DFT results

formula  space group  case  functional  remark  E_f [eV]
tetragonal Co2PtNi2Al5  P4mm, tetragonal  neutral aluminum vacancy (next to 8 Co), 40-atom cell, μ_i = μ_i(pure element)  HSE06  doubtful: it includes the strain energy of another functional's geometry  3.3
rhombohedral Ba3Pt7Cu2  R-3m, rhombohedral  neutral platinum vacancy (7-fold site), 36-atom cell, μ_i = μ_i(pure element)  WC  doubtful: it includes the strain energy of another functional's geometry  2.1
Ca3Hf2ZrAs6  C2/m  neutral Ca vacancy (site 1 of 2), 36-atom cell, from the pure elements  SevenNet-0 (machine-learned potential)  -  3.1
hexagonal Ta3PbS6  P6_3/mcm, hexagonal  neutral tantalum vacancy (site 2 of 2), 40-atom cell, μ_i = μ_i(pure element)  HSE06  doubtful: it includes the strain energy of another functional's geometry  5.1
tetragonal La2AgBi  P4/mmm, tetragonal  neutral silver antisite on the bismuth site, 32-atom cell, μ_i = μ_i(pure element)  PET-MAD-S 1.6 (machine-learned potential)  -  1.8
In4Al3AsSb6  P1  neutral Sb vacancy (site 2 of 6), 28-atom cell, from the pure elements  r²SCAN+D4  -  3.1
tetragonal MoCoNi2Si5  I-4m2, tetragonal  neutral nickel antisite on the cobalt site, 45-atom cell, μ_i = μ_i(pure element)  AM05  doubtful: it includes the strain energy of another functional's geometry  0.3
orthorhombic Ti2CoNiSi2  Pmc2_1, orthorhombic  neutral nickel antisite on the titanium site (next to 4 Co, 2 Ni and 5 Si), 24-atom cell, μ_i = μ_i(pure element)  PET-OMat-S (machine-learned potential)  -  1.6